Computed values

FeP in Pnma (using the FeAs cell parameters) was studied in PBE, where its calculated band gap equals 0.0 eV.
PbZnS$_2$ in P6$_3$mc was studied in HSE06@PBE, where its calculated band gap equals 1.5 eV.
Within HSE06@PBE, Al$_3$P$_2$As in P3m1 is found to have a calculated band gap of 2.0 eV.
KBiHf2O6 in Pmm2 (at 2.5 GPa) was studied in HSE06@PBE, where its calculated band gap equals 5.0 eV.
Within PW91+SOC, Sc$_2$Ge$_2$S$_5$ in P$\bar{3}$m1 is found to have a calculated band gap of 0.9 eV.
Sc$_5$InN$_6$ in Cmmm (+2% (100) biaxial strain) was studied in LAK, where its calculated band gap equals 1.0 eV.
Within HSE06, CaZnO$_2$ in Cmmm is found to have a calculated band gap of 3.3 eV.
Ti$_2$N$_2$O in Cmc2$_1$ (+1.5% uniaxial deformation along [100], cell otherwise fixed) was studied in LDA, where its calculated band gap equals 2.1 eV.
Sn$_2$Ge$_5$Si in I$\bar{4}$2m (+2% (001) biaxial strain) was studied in B3PW91, where its calculated band gap equals 0.4 eV.
Within PBE0, 4H-SiC is found to have a calculated band gap of 4.1 eV. Experimentally, SiC (P63mc) has a band gap of 3.26 eV (4H, below 5 K).
Within PBE, HgLa₂PbSi₂ in Imm2 is found to have a calculated band gap of 0.0 eV.
InVP₂Br₂ in P-6m2 (fixed InVP₂I₂ cell) was studied in vdW-DF-cx, where its calculated band gap equals 0.0 eV.